Computed values

Q: What does SOGGA give for U₃Fe₂PtGa₃ [P6̄, No. 174]?
A: The atomic volume is 16 A^3/atom.

Q: What does PBEsol give for a (100)-oriented surface of BaAg₂SiS₂Te₂ [C2, No. 5] (14.2 Å thick layer) (remark: doubtful: the cells may differ in a second way, such as a distortion that only some of them made, so their differences needn't come from the stated change)?
A: The calculated bandgap is 1.1 eV.

Task: estimate the PET-MAD-S 1.6 (machine-learned potential) result for WPt9In2 [P4/mmm].
Answer: elastic stiffness constant C44 83.08 GPa and Hill-averaged Poisson ratio 0.321

Q: What does PET-OMat-S (machine-learned potential) give for BaPd₅Ga₂ [Immm, No. 71]?
A: The lowest Γ-point phonon frequency excluding acoustic modes (imaginary reported as negative) is 65.80 cm⁻¹.